{"formula": "germanium dangling bond back-bonded to three germanium atoms near the interface of GeO2 with Ge(001)", "case": "0.9 Å into the Ge from interface 1, total charge 0, reaction: among the atoms of Ge• + NH3, a step that breaks Ge-Ge and N-H and forms Ge-H and Ge-N", "xc": "r2SCAN", "remark": "one path at one site in one model; may include a change elsewhere in the stack; not checked against measurements", "energy of the initial state relative to the neutral dangling bond alone and NH3 in the gas [eV]": -0.50}